Computed values

| compound | symmetry | case | theory | cell volume per atom [Å^3/atom] |
|---|---|---|---|---|
| Li₂CuTeS₃I | #8 | +2% (010) biaxial strain | PET-OMat-S (machine-learned potential) | 24.8 |